Calculated properties

With r2SCAN, we obtain for Mg2Ir3Ge2 (R-3m) a real relative permittivity (n² − k²) at 633 nm of 2.4 and an imaginary permittivity ε″ at 633 nm of 19.
With r2SCAN, we obtain for LaPd4Pt2 (I4/mmm) a real relative permittivity (n² − k²) at 633 nm of -2.4 and an imaginary permittivity ε″ at 633 nm of 19.
Calculations on Ca₂Pd₂ZnAl (No. 72) with r2SCAN yield a real relative permittivity (n² − k²) at 633 nm of -10 and an imaginary permittivity ε″ at 633 nm of 13.
Calculations on LaRhGe (No. 14) with r2SCAN yield a real relative permittivity (n² − k²) at 633 nm of -2.7 and an imaginary permittivity ε″ at 633 nm of 18.
With r2SCAN, we obtain for Ti₄Co₅Ga (No. 123) a real relative permittivity (n² − k²) at 633 nm of 14 and an imaginary permittivity ε″ at 633 nm of 21.
With r2SCAN, we obtain for SrAu₃Al₂ (No. 63) a real relative permittivity (n² − k²) at 633 nm of -2.7 and an imaginary permittivity ε″ at 633 nm of 15.
With r²SCAN+rVV10, we obtain for SnSbAs (No. 44) a real relative permittivity (n² − k²) at 633 nm of -15 and an imaginary permittivity ε″ at 633 nm of 29.
Calculations on Sc₃Zn₇Ga₄ (No. 12) with r2SCAN yield a real relative permittivity (n² − k²) at 633 nm of 0.05 and an imaginary permittivity ε″ at 633 nm of 26.
With r2SCAN, we obtain for Ca₃Pd₇Al₂ (No. 166) a real relative permittivity (n² − k²) at 633 nm of -8.2 and an imaginary permittivity ε″ at 633 nm of 15.
Calculations on ordered NbAs₀.₅P₀.₅ (No. 44) with r2SCAN yield a real relative permittivity (n² − k²) at 633 nm of 10 and an imaginary permittivity ε″ at 633 nm of 23.
With r2SCAN, we obtain for Tb₅Mg₂₄ (No. 217) a real relative permittivity (n² − k²) at 633 nm of -18 and an imaginary permittivity ε″ at 633 nm of 18.
With r²SCAN+rVV10, we obtain for FrGaP (Immm) a real relative permittivity (n² − k²) at 633 nm of 6.9 and an imaginary permittivity ε″ at 633 nm of 2.3.
With r2SCAN, we obtain for CaNi₆Ga₆ (No. 71) a real relative permittivity (n² − k²) at 633 nm of -9.6 and an imaginary permittivity ε″ at 633 nm of 16.
With r2SCAN, we obtain for Y2Zr3Ir2 (C2/m) a real relative permittivity (n² − k²) at 633 nm of -0.03 and an imaginary permittivity ε″ at 633 nm of 19.
Calculations on CaNiSn₃ (No. 65) with r2SCAN yield a real relative permittivity (n² − k²) at 633 nm of 4.4 and an imaginary permittivity ε″ at 633 nm of 21.
Calculations on HoCo₃Cu₂ (No. 191) with r2SCAN yield a real relative permittivity (n² − k²) at 633 nm of -1.5 and an imaginary permittivity ε″ at 633 nm of 25.